DFT results

Task: estimate the r2SCAN+rVV10 result for P21/c HfO2 co-doped with 3.12% Al on the cation sublattice and 1.56% F on the anion sublattice (no applied stress, one SQS realization with cell contents Hf31AlO63F) (remark: not checked against measurements).
Answer: min(apc, bpc, cpc) 5.088 Å, intermediate pseudocubic lattice constant 5.161 Å and max(apc, bpc, cpc) 5.276 Å

Task: estimate the r²SCAN result for tetragonal (P42/nmc) HfO2 with Ba on 3.12% of the cation sites and compensating vacancies on 1.56% of the O sites (clamped to the polar phase's (111) plane at -2% biaxial strain, in its own lowest orientation, one quasi-random Hf31BaO63 cell) (remark: not checked against measurements; the tetragonal cell is distorted, and is tetragonal only on average).
Answer: min(apc, bpc, cpc) 5.091 Å, intermediate pseudocubic lattice constant 5.106 Å and max(apc, bpc, cpc) 5.145 Å